Experimentally, VN (B1, Fm-3m) has a bulk modulus of 268 GPa (film on MgO substrate). When VN (P63mc, no. 186) is calculated with DFT-r2SCAN, the B_0 is 246 GPa. When InAl3O6 (Cm, no. 8) is calculated with DFT-PBE, the direction-averaged hole mass m_h (harmonic mean) is 5.615 m_e. When α-CaGe2 is calculated with DFT (LDA), the near-Fermi-level density of states (DOS, window half-width ≈ 0.2 eV) is 0.117 states/eV per atom. When antiferrodistortive SrTiO3 (-1.5% uniaxial strain along [001]) is calculated with DFT-PBEsol, the average transverse strain is 0.433 %.